LaPtSi (space group I41md), -1.5% biaxial strain in the (001) plane
functional: HSE12
cell volume per atom: 22 A^3/atom

MgZn2O3 (space group Cc)
functional: PBEsol
cell volume per atom: 12 A^3/atom